DFT results

[r²SCAN] trirutile Cr2WO6(100), 9.1 Å film (remark: not the ground state): IP = 6.01 eV
[PET-OMAD-S (machine-learned potential)] YRh2Ga2 in P4/nmm, (100) surface, 4.2 Å film: surface formation energy = 1.32 J/m^2